Computed values

Crystal & Space group & Functional & Remark & Mixing enthalpy with respect to P4mm Cs2Ca2AsSb and P4mm Rb2Ca2AsSb [meV/atom] \\
\hline
Ca2RbCsAsSb & P4mm & HSE06 & doubtful: it includes the strain energy of another functional's geometry & 2.428 \\